Computed values

polar orthorhombic (Pca21) Hf0.25Zr0.75O2 with uncompensated vacancies on 1.56% of the O sites, stress-free, one quasi-random Zr24Hf8O63 cell, lowest unconstrained path found for polarization reversal in 32 formula units; LDA (remark: not checked against measurements; a path that begins at a vacancy wasn't tried); ΔE<sub>sw</sub> (switching barrier): 44.1 meV per formula unit